## orthorhombic SnS(010) surface (space group Pnma, #62), 4.0 Å thick film
DFT-PBEsol results
ionization potential (IP): 5.17 eV
lab value: SnS (Pnma): ionisation energy = 4.71 eV (single crystal, 300 K, XPS)

## cubic CaMgGe(110) surface (space group F-43m, #216), 14.4 Å thick film
DFT-PBE results
ionization potential (IP): 3.65 eV